DFT results

Calculations on KNaSi4O9 (P-1) with r2SCAN yield a ρ of 2.39 g/cm3 and a cohesive energy per atom of 5.89 eV per atom.
With r2SCAN, we obtain for AlRu4Si3 (P4/mmm, #123) a bulk elastic modulus of 269 GPa.
With learned potential, on a structure that it relaxed and DFT didn't, we obtain for the (001) surface of Hf3PdSb7 (Pnma) a ΔE_H* (MLFF energy and relaxation, not DFT-relaxed) of -0.42 eV, a ΔE_N* (MLFF energy and relaxation, not DFT-relaxed) of -0.57 eV and a hydrogen adsorption energy minus nitrogen adsorption energy from a machine-learning force field (MLFF), on an MLFF-optimised structure not optimised by DFT of 0.14 eV.
Calculations on Ta3LiN4 (P-3m1, #164) with r2SCAN yield a ρ of 11.99 g/cm3, a ΔE vs. competing phases of 260 meV/atom, a cohesive energy per atom of 6.69 eV per atom and a total DOS at the Fermi energy of 0.05 per eV per atom.
With r2SCAN+rVV10, we obtain for SnPbCa2Se4 (Imm2, #44) a magnetic moment per atom of 0.00 μ_B/atom.
With HSE06, we obtain for BaTe (P-3m1) a calculated lowest direct bandgap of 2.50 eV and a calculated SOC-corrected band gap of 1.98 eV.
Calculations on In3SbSe3 (Pm, #6) with r2SCAN+rVV10 yield a ρ of 5.23 g/cm3, a ΔE vs. competing phases of 72 meV/atom and a cohesive energy per atom of 3.18 eV per atom.
With r2SCAN, we obtain for a (110)-oriented HfMnN2 surface (Pna2_1, #33) a surface formation energy of 1.63 J/m2.